{"formula": "SiHCl3 + BBr3 → SiBrCl3 + BHBr2 (gas-phase ligand exchange)", "xc": "transition-state theory with Eckart tunneling on r²SCAN-D4//ωB97X-D3(BJ)", "remark": "not checked against measurements", "log10 of the bimolecular rate constant in cm³/(molecule·s) at 100 °C (high-pressure limit)": -29.3, "log10 of the bimolecular rate constant in cm³/(molecule·s) at 200 °C (high-pressure limit)": -26.3, "log10 of the bimolecular rate constant in cm³/(molecule·s) at 300 °C (high-pressure limit)": -24.3, "log10 of the bimolecular rate constant in cm³/(molecule·s) at 400 °C (high-pressure limit)": -22.9}